Computed values

- Ni2Co2Fe, film, in (100) orientation,, thickness: approx. 11 Å, indexing: ordered cell: PBEsol work function φ 4.7 eV
- TiMg2GeO6 (No. 146): PBEsol directionally averaged hole effective mass (harmonic mean) 1.583 m₀, VRH shear modulus G 90.06 GPa, VRH Young's modulus 230.8 GPa, ω_max(Γ) of the simulation cell 693.8 cm⁻¹, enthalpy of mixing ΔH_mix from the R-3 end members MgGeO3 and MgTiO3 25.17 meV per atom, ν_H 0.281